Simulation summary

When a free-standing (100) film of 6 cation layers cut from polar orthorhombic (Pca21) HfO2 (polar axis c, 1×2 cell, bare) is calculated with HSE06 on r2SCAN+rVV10 geometries (remark: not checked against measurements; the k-mesh can miss a band edge), the ionisation energy (mean of both faces) is 8.39 eV, the electron affinity (mean of both faces) is 2.98 eV and the theoretical band gap (counting any surface states) is 5.41 eV.

We ran HSE06 on r2SCAN+rVV10 geometries on a free-standing (011) film of 8 cation layers cut from polar orthorhombic (Pca21) ZrO2 (polar axis c, with 1 × (3 O replaced by 2 N) on each face per 38 Å² cell) (remark: this method missed its lab check; it may have no barrier to the lower form; only metastable; the k-mesh can miss a band edge) and found that its ionisation energy (from the bulk band edge, polarization's positive face) is 6.36 eV and its ionisation energy (from the bulk band edge, polarization's negative face) is 7.41 eV.

When an unsupported 6-cation-layer Hf$_{0.5}$Zr$_{0.5}$O$_{2}$ (100) slab cleaved from the antipolar Pbca phase (indexed with a = 10.0 Å, b = 5.2 Å, c = 5.1 Å, alternating Hf/Zr planes, +1.5% in-plane biaxial strain, unpassivated) is calculated with HSE06 on r2SCAN+rVV10 geometries (remark: not checked against measurements; the k-mesh can miss a band edge), the ionisation energy (mean of both faces) is 8.13 eV, the electron affinity (mean of both faces) is 2.99 eV and the theoretical band gap (counting any surface states) is 5.14 eV.